Simulation summary

DFT-LDA predicts that GeC (space group R-3m) has a m_h* (harmonic average over directions) of 0.312 m₀.

PBE+D3(BJ) gives zincblende GaP (-1.5% biaxial strain parallel to (001)) a m_h* (harmonic average over directions) of 0.218 m₀. Experimentally, unstrained GaP (zincblende, F-43m) has a hole mass of 0.5 m_e (300 K).

DFT (PBEsol) gives Ga2AlP2As (space group I-4m2) a m_h* (harmonic average over directions) of 0.211 m₀, an isotropic shear modulus μ (Hill approximation) of 47.24 GPa, an aggregate Young's modulus Y (VRH) of 118.5 GPa, a C11 of 153.0 GPa and a C12 of 30.33 GPa.

DFT (PBEsol) gives half-Heusler TaFeSb a m_h* (harmonic average over directions) of 0.927 m₀, an isotropic shear modulus μ (Hill approximation) of 95.72 GPa, an aggregate Young's modulus Y (VRH) of 246.4 GPa, a C11 of 356.9 GPa and a C12 of 111.0 GPa.

DFT (PBEsol) gives BAlP2 (space group R3m, rhombohedral) a m_h* (harmonic average over directions) of 0.347 m₀.

DFT (PBEsol) gives GeSi3 (space group P3m1) (-1.5% uniaxial strain along [0001], other dimensions held) (remark: doubtful: the gap is so narrow that the bands may be inverted) a m_h* (harmonic average over directions) of 0.206 m₀.

DFT-LDA predicts that NaCl-type SrO (+2.25% biaxial strain parallel to (001)) has a m_h* (harmonic average over directions) of 0.795 m₀, a strain energy E_s of 10.76 meV per atom and an average in-plane stress (tensile positive) of 4.574 GPa.

DFT (PBE) predicts that Al2PSb (space group P3m1, trigonal) (under an applied pressure of 2 GPa) has a m_h* (harmonic average over directions) of 0.270 m₀.

rSCAN predicts that wurtzite CdSe has a m_h* (harmonic average over directions) of 0.261 m₀. Experiment gives it a hole mass of 0.6 m_e (density-of-states).

DFT (PBEsol) gives antifluorite Rb2S (space group Fm-3m, cubic) (remark: doubtful) a m_h* (harmonic average over directions) of 2.494 m₀.

TPSS predicts that NaSbF6 (space group Fm-3m, cubic) (under uniaxial strain of -1.5% in the [111] direction) (remark: doubtful) has a m_h* (harmonic average over directions) of 5.554 m₀.

revPBE gives ScAuC (space group P63mc, hexagonal) a m_h* (harmonic average over directions) of 1.445 m₀.